Calculated properties

Formula, Case, Functional, Remark, Segregation energy from an interstitial site in bulk NiSi (negative if bound) (most stable site) [eV]
N interstitial at the (101) twin boundary in MnP-type NiSi, one solute atom per 1.01 nm², r2SCAN, not checked against measurements, -1.63